First-principles data

Calculations on monoclinic Mo1 S8 Ti2 Zr1 (#10) (in the unit cell of Ti2ZrMoSe8) with HSEsol yield a calculated energy gap of 0.0 eV.
Calculations on Ti2GeAs3 (P-4m2) (on the lattice of Hf2GeAs3) with hybrid DFT (HSE06) yield a calculated energy gap of 0.0 eV.
With DFT (r2SCAN), we obtain for orthorhombic Ag1 In4 Li1 Pb2 Sr2 (#38) a calculated energy gap of 0.0 eV.
Calculations on rhombohedral Cr1 H3 Li3 O3 (#146) with DD-RSH-CAM yield a calculated energy gap of 4.1 eV.
Calculations on RhCo3Ni2Pt6 (I4/mmm) with DFT (LDA) yield a calculated energy gap of 0.0 eV.
With DFT (PBEsol), we obtain for monoclinic C5 Nb1 Zr5 (#12) (uniaxial strain ∥ [001]: +0.75%) a calculated energy gap of 0.0 eV.
With hybrid DFT (HSE06), we obtain for Ruddlesden–Popper Li2SrNb2O7 (#139) (+1% biaxial strain parallel to (001)) a calculated energy gap of 3.0 eV.
With optB88-vdW, we obtain for tetragonal Nb2 Pt3 (#139) a calculated energy gap of 0.0 eV.
With vdW-DF2, we obtain for TiCo7 (Fm-3m) (-1.5% biaxial strain in the (001) plane) a calculated energy gap of 0.0 eV.
Calculations on VMoCu14 (Imm2) (on the lattice of VMoNi14) with SOGGA yield a calculated energy gap of 0.0 eV.
Measurements on unstrained Br4 Cs2 I2 Ti1 (phase not stated) find a band gap of 1.38 eV. With M08-HX, we obtain for monoclinic Br4 Cs2 I2 Ti1 (#12) (in the unit cell of Rb2TiBr4I2) a calculated energy gap of 5.1 eV.
Calculations on tetragonal Mg4 O5 V1 (#87) (collinear up-up-down state) with hybrid DFT (HSE06) yield a calculated energy gap of 2.9 eV.